Calculated properties

* RbCuF$_{3}$ in I4/mcm: r2SCAN meta-GGA d ln M/d ln V 0.03, bulk modulus 46.6 GPa
* GdRu$_{2}$Ge$_{2}$ in I4/mmm: r2SCAN meta-GGA d ln M/d ln V 0.02, bulk modulus 142 GPa